We ran HSE06 on Ba at the Hf position (Ba(Hf)) in monoclinic HfO2 (charge -1, spin 1/2, about C1 symmetry, nucleus: Ba with 8 O at 2.38 to 3.27 Å, part of the defect, 4.43 Å from the atom with the most spin) (remark: this charge is never the stable one; the isotropic part lacks core polarization) and found that its principal ¹³⁷Ba hyperfine value (smallest in size) is 59.7 MHz, its principal ¹³⁷Ba hyperfine value (middle in size) is 60.2 MHz and its principal ¹³⁷Ba hyperfine value (largest in size) is 144 MHz.